First-principles data

Q: What does ωB97X-D3(BJ) give for the pre-reaction complex of the gas-phase ligand exchange WO₂Cl₂ + Zn(C₂H₅)₂ → WO₂(C₂H₅)Cl + Zn(C₂H₅)Cl (S = 0)?
A: The W-Cl distance (bond that the reaction breaks) is 2.24 Å, the W-Cl Mayer bond order (bond that the reaction breaks) is 1.13, the Zn-C distance (bond that the reaction breaks) is 1.97 Å, the Zn-C Mayer bond order (bond that the reaction breaks) is 0.95, the W-C distance (bond that the reaction forms) is 3.71 Å and the W-C Mayer bond order (bond that the reaction forms) is 0.03.

Q: What does rev-vdW-DF2 give for Ta substituting for one Nb atom at a depth of 4.1 Å in Si-terminated NbSi₂(101̄2)?
A: The height of Ta above the clean surface's top atoms is -4.14 Å, the displacement of Ta from the lattice site is 0.00 Å, the distance from Ta to the nearest Si is 2.62 Å, the distance from Ta to the nearest Nb is 3.19 Å, the Bader charge of Ta is 0.82 e and the largest displacement of a host atom is 0.01 Å.

Q: What does r2SCAN+rVV10 give for Pca2₁ ZrO₂ with 6.25% Sc on cation sites, compensated by vacancies on 1.56% of O sites (0% biaxial strain relative to the polar phase's (111) plane, lowest-energy orientation for this phase, one Zr₃₀Sc₂O₆₃ SQS cell)?
A: The volume per cation site is 33.90 Å³ and the mean in-plane stress (positive if tensile) is 0.1 GPa.

Task: estimate the r²SCAN result for a Ga atom (neighbours O at 1.87, 1.93, 1.94, 1.95 and 1.96 Å; nearest metal Ga at 2.87 Å; 2.9 Å from the defect) at interstitial H (charge 0; as unbonded H; nearest metals Ga at 2.6 Å, Ga at 2.9 Å, Ga at 2.9 Å, Ga at 2.9 Å and Ga at 3.0 Å) in amorphous form of Ga₂O₃ (remark: a learned potential made the glass; the structure isn't a minimum in HSE06; this method's Ga and In couplings were 30 to 70% too small in two measured radicals; the isotropic part lacks core polarization; this form is never the stable one in HSE06).
Answer: isotropic ⁶⁹Ga hyperfine coupling -13.3 MHz, principal ⁶⁹Ga hyperfine value (smallest in size) -12.8 MHz, principal ⁶⁹Ga hyperfine value (middle in size) -13.5 MHz and principal ⁶⁹Ga hyperfine value (largest in size) -13.7 MHz

Task: estimate the harmonic transition-state theory on r2SCAN+rVV10//rev-vdW-DF2 result for the dissociation of adsorbed CH₃N(CH₃)CH₂C(CH₃)(O)O into adsorbed CH₃N(CH₃)CH₂C(CH₃)O and O on Cu(111) (remark: the same calculation in rev-vdW-DF2 missed its lab check on barriers).
Answer: log10 of the forward rate constant in s⁻¹ (200 °C) 9.5, log10 of the forward rate constant in s⁻¹ (300 °C) 10.2 and log10 of the forward rate constant in s⁻¹ (400 °C) 10.6

Task: estimate the r2SCAN+rVV10//rev-vdW-DF2 result for the dissociation of adsorbed (CH₃)₃CN into adsorbed CH₃C(CH₂)(CH₃)N and H on Mo(110) (remark: the same calculation in rev-vdW-DF2 missed its lab check).
Answer: activation barrier from the adsorbed reactant 0.90 eV

Task: estimate the HSE result for Alᵢ in B₄C (space group Cm, #8).
Answer: distance from the Al atom to its nearest neighbour, C (charge +3) 1.87 Å, distance from the Al atom to its nearest neighbour, B (charge +1) 1.93 Å, distance from the Al atom to its nearest neighbour, C (charge -1) 1.93 Å and distance from the Al atom to its nearest neighbour, C (charge -2) 1.95 Å

Task: estimate the HSE06-D3(BJ)//r2SCAN+rVV10 result for the etch step (*Si)2(*SiI)SiI + I2(g) → (*Si)(*SiI)SiI2 + *SiI (I2 breaking the Si-Si back bond) on I-Si(100) surface (2×1, 1 I on each dimer atom) (1.18 nm² slab model) (remark: r2SCAN+rVV10 missed its lab check on barriers; a higher saddle may lie on the way; a lower path may exist; includes the strain of a crowded layer).
Answer: activation barrier (from the adsorbed state) 2.49 eV, transition-state energy (relative to the separated reactants) 2.08 eV and reverse barrier (from an intermediate) 0.63 eV

Q: What does ωB97X-D3(BJ) give for gaseous Si(CF3)4⁻ (doublet, anion of: tetrakis(trifluoromethyl)silane)?
A: The zero-point energy is 1.531 eV.

Task: estimate the r²SCAN result for molecular N₂ trapped interstitially in an amorphous In/Ga/Zn oxide, In:Ga:Zn = 2:2:1 (site: beside a void, form at q = 0: N₂ molecule, metal bonds: none on either N, EC − EF = 0 eV, reference: N₂(g)) (remark: a learned potential made the glass; not checked against measurements; without dispersion; one site in one model).
Answer: formation energy (charge 0) 0.10 eV

Task: estimate the optB88-vdW//rev-vdW-DF2 result for the reaction Al(CH3CH(CH2)CH3)3* + RhCl(CO)2* → Al(CH3CH(CH2)CH3)3Cl* + Rh(CO)2* on Al/Rh-terminated RhAl(110) (remark: the same calculation in rev-vdW-DF2 missed its lab check; only an estimate, as no saddle converged).
Answer: activation barrier from the separately adsorbed reactants 1.18 eV

Q: What does rev-vdW-DF2 give for adsorbed BH₃ on bare Ru(0001) (molecularly adsorbed at 0.99 per nm²)?
A: The shortest bond from adsorbate B to surface Ru is 2.15 Å.

Task: estimate the r2SCAN+rVV10 result for single Sn atom on freestanding monolayer 1H-WSe₂ with an O_Se substitutional defect in the upper face (deposited from above, final relaxed position).
Answer: Bader charge of Sn 0.40 e, Hirshfeld moment of Sn 1.19 μB, net spin moment 2 μB and shortest Sn-O distance 2.28 Å

Q: What does one-shot HSE06 on r2SCAN+rVV10 orbitals and geometries give for an m-HfO₂ (001) slab in vacuum (P21/c, 8 cation layers) (relaxed in-plane lattice parameters, as-cut surface areas, clean surfaces) (remark: not checked against measurements; the k-mesh can miss a band edge)?
A: The electron affinity (from the bulk band edge, mean of both faces) is 2.91 eV.

Q: What does r2SCAN + spin-orbit coupling + Boltzmann transport with a constant relaxation time give for B2 InLa (r2SCAN-optimized geometry) (remark: the same calculation in r2SCAN missed its lab check on Hall coefficients for a constant mean free path; the lattice has imaginary phonons at 295 K in one or more functionals; the mean Hall coefficient's sign depends on the scattering that is assumed)?
A: The ordinary weak-field Hall coefficient at 295 K (negative if electron-like) is -11.9 ×10⁻¹⁰ m³/C.

Task: estimate the HSE06 ΔSCF on r2SCAN+rVV10 geometries result for a Cl atom (in C3H7Cl2Si; bonded to Si, and to Zr of the surface; Cl-Si 2.20 Å, Cl-surface Zr 2.74 Å) of reacted Si(nPr)Cl3 (split into C3H7Cl2Si (on O and Zr) and Cl (on Zr)) on monoclinic ZrO₂(1̄11) hydroxylated to 4.5 bridged OH groups/nm² (θ = 0.75 nm⁻²) (remark: not checked against measurements; other products may be lower).
Answer: core-level Cl 2p3/2 binding-energy shift (relative to Cl bonded to Si in gaseous Si(nPr)Cl3) -1.75 eV

Task: estimate the r²SCAN result for an O atom (neighbours Zn at 1.99 Å (which has 4 O), In at 2.15 Å (4 O), In at 2.18 Å (5 O), In at 2.34 Å (6 O); 1.94 Å from the defect) at an O vacancy (charge +2; the missing O was bonded to 2 In and 2 Zn; nearest metals Zn at 2.0 Å, In at 2.2 Å, In at 2.5 Å, Zn at 2.6 Å and Ga at 3.1 Å) in amorphous form of InGaZnO₄ (remark: such values missed their lab check; a learned potential made the glass; includes a lasting rearrangement of the glass).
Answer: quadrupole coupling C_Q of ¹⁷O 3.04 MHz and field-gradient asymmetry η 0.17

Q: What does r2SCAN+rVV10 give for SiMe2(NMe2)2 adsorbed on bare AlN(10-10) (molecularly adsorbed at 1.08 per nm²) (remark: at best metastable, as a reacted form is lower in r2SCAN+rVV10)?
A: The net Bader charge on the adsorbate is -0.13 e and the vacuum level shift on adsorption is -1.92 eV.

Q: What does r2SCAN+rVV10 give for one H2O molecule in amorphous SiOCN network in which 11% of the atoms are hydrogen (simulation cell Si₄₀O₄₀N₁₈C₁₀H₁₄) (TS geometry at one supercell's bottleneck, centred 3.09 Å from the nearest atom of the empty host, with a closest H–O contact of 2.18 Å) (remark: the glass is a bond-switching model; for the intact gas, which may also react with the glass; the top is approximate, as no saddle converged)?
A: The harmonic wavenumber of the guest with the glass held still (highest mode) is 3810 cm-1, the harmonic wavenumber of the guest with the glass held still (2nd highest mode) is 3710 cm-1, the harmonic wavenumber of the guest with the glass held still (3rd highest mode) is 1630 cm-1, the harmonic wavenumber of the guest with the glass held still (4th highest mode) is 380 cm-1, the harmonic wavenumber of the guest with the glass held still (5th highest mode) is 320 cm-1 and the harmonic wavenumber of the guest with the glass held still (6th highest mode) is 260 cm-1.

Task: estimate the r2SCAN+rVV10 result for Sr-doped tetragonal (P42/nmc) HfO₂ with Sr on 3.12% of cation sites and compensating vacancies on 1.56% of O sites (+1% biaxial strain relative to the polar phase's (111) plane, lowest-energy orientation for this phase, one Hf₃₁SrO₆₃ SQS cell) (remark: this method missed its lab check; the tetragonal cell is distorted, and is tetragonal only on average).
Answer: energy relative to the polar Pca21 film 37.0 meV per formula unit

Q: What does r2SCAN + spin-orbit coupling + Boltzmann transport with a constant mean free path give for Lu2Ni2Al (space group Immm) (r2SCAN structure, axes a < b < c) (remark: the same calculation in r2SCAN missed its lab check; so anisotropic that a polycrystal's value can lie far from the mean)?
A: The ordinary weak-field Hall coefficient at 295 K (negative if electron-like) (field along a) is -3.96 ×10⁻¹⁰ m³/C, the ordinary weak-field Hall coefficient at 295 K (negative if electron-like) (field along b) is 2.64 ×10⁻¹⁰ m³/C, the ordinary weak-field Hall coefficient at 295 K (negative if electron-like) (field along c) is 1.90 ×10⁻¹⁰ m³/C and the ordinary weak-field Hall coefficient at 295 K (negative if electron-like) (averaged over directions) is 0.194 ×10⁻¹⁰ m³/C.

Q: What does r²SCAN give for polar orthorhombic (Pca21) HfO₂ with La on 6.25% of the cation sites and Nb on 6.25% of the cation sites (no applied stress, random alloy modelled by one Hf₂₈La₂Nb₂O₆₄ SQS, single-domain, axis convention: 1 the longest axis, 3 parallel to P on the fluorite-referenced branch) (remark: not checked against measurements)?
A: The elastic constant C44 is 89 GPa, the elastic constant C55 is 81 GPa and the elastic constant C66 is 121 GPa.

Q: What does PW6B95-D3(BJ)//ωB97X-D3(BJ) give for the prereaction complex for the insertion SiH₂Cl₂(g) + SiH₂(g) → SiH₂ClSiH₂Cl(g) (S = 0) (remark: not checked against measurements)?
A: The enthalpy at 298 K relative to the separated reactants is -93.6 kJ/mol.

Q: What does r2SCAN+rVV10 give for atomic F adsorbed on dried amorphous SiO2, with strained, exposed Si and 1.4 free OH per nm² (coverage 0.69 per nm²) (remark: one small patch, and a learned potential made the glass; the surface is metastable, as it has a lower form)?
A: The net Bader charge on the adsorbate is -0.86 e, the vacuum level shift on adsorption is 0.23 eV and the magnitude of the adsorbate's Hirshfeld spin moment is 0.00 μB.

Q: What does r2SCAN+rVV10 with PBEsol's Born charges and ε∞ give for perovskite-type BaTiO₃ in which tin replaces 2 of the titanium atoms in 8 formula units (one quasi-random cell, stress-free, space group Cm, pseudocubic axes a ≤ b ≤ c, single domain at 0 K and fixed strain) (remark: this method missed its lab check; the cell is polar, so this may be a frozen ferroelectric's response)?
A: The lowest principal static permittivity is 23.0, the middle principal static permittivity is 38.8 and the highest principal static permittivity is 41.1.

Task: estimate the HSE result for an O vacancy (charge +1; the missing O was bonded to 2 Ga and 2 Zn; nearest metals Zn at 1.4 Å, Ga at 1.8 Å, Zn at 2.3 Å, Ga at 2.3 Å and Ga at 3.4 Å) in amorphous 1:3:2 indium-gallium-zinc oxide (remark: not checked against measurements; a learned potential made the glass).
Answer: energy relative to the mean of the two neighbouring charge states (positive if this form is never stable) 0.94 eV

Q: What does PBEsol ΔSCF on r2SCAN+rVV10 geometries give for a surface Ti atom (bonded to H and 8 Si, and to C and Ga of the adsorbate; 0.1 Å above the adsorbate-free surface's top heavy atom) beside intact adsorbed GaMe3 on clean C54-TiSi₂(001) slab (θ = 0.64 nm⁻²) (remark: its lab check passed, but had no case like this; the thin slab distorts; the surface is metastable, as it has a lower form; its calibration, in a metal, may not carry over; at best metastable, as a reacted form is lower)?
A: The core-level Ti 2p3/2 binding energy (from the Fermi level, calibrated to one measured line) is 453.98 eV.

Q: What does r2SCAN-D4//PBE0-D3(BJ) give for the gas-phase reaction Se(OMe)2 → SeH(OMe) + HCHO (remark: not checked against measurements)?
A: The activation enthalpy at 298 K (one step) is 162.5 kJ/mol.

Q: What does HSE give for an adatom of Al on free-standing monolayer 1T-HfSe2 (remark: a carrier spreads over the cell; such sites, shapes and spins missed their lab check)?
A: The net spin moment (charge 0) is 1 μB, the distance from the Al atom to its nearest neighbour, Se (charge 0) is 2.75 Å, the height of the Al atom above the sheet's outer atomic plane (charge 0) is 1.72 Å and the Bader charge of the Al atom (charge 0) is 0.90 e.

Task: estimate the CCSD(T)//ωB97X-D3(BJ) result for the reaction Rh(C₂H₄)(CO)(g) + e⁻ → Rh(C₂H₄)⁻(g) + CO⁺(g) + e⁻ (remark: not checked against measurements).
Answer: thermochemical threshold energy at 0 K 15.15 eV

Q: What does TASK give for the hydrogen interstitial (H_i) in the vicinity of the interface between HfO₂/SiO₂ and Si₀.₇₅Ge₀.₂₅(001) coherently strained to silicon (1.6 Å into the amorphous SiO2 from interface 4, the lower (001) face of Si0.75Ge0.25 against SiO2, bonded to 1 O at charge +1, bonded to 1 Si at charge -1) (remark: one site in one model; shallow levels aren't counted; probably a metastable form)?
A: The stable charge with the Fermi level at the VBM of Si0.75Ge0.25 is 1 e and the stable charge with the Fermi level at the CBM of Si0.75Ge0.25 is -1 e.

Task: estimate the GGA-PBEsol result for NiSi (space group Pnma, #62) (structure type MnP, b < a < c, shear plane (010), shear direction [001], all other σij = 0) (remark: not well converged with the k-mesh, so an early peak may not be real).
Answer: true shear stress (at 1.4% shear strain) 1.64 GPa, true shear stress (at 3.5% shear strain) 4.07 GPa, true shear stress (at 7% shear strain) 7.73 GPa, true shear stress (at 8.8% shear strain) 9.08 GPa, true shear stress (at 10.5% shear strain) 9.80 GPa and true shear stress (at 12.2% shear strain) 9.91 GPa